Q: What does r2SCAN give for a substitutional N impurity at the O site in quartz (SiO₂) (space group P3₂21) (charge -1, atom: O with 2 Si at 1.59 to 1.66 Å, 2.8 Å from the defect)?
A: The ground-state partial charge on oxygen from Bader analysis is -1.62 e and the defect-induced change in the Bader charge on oxygen is 0.00 e.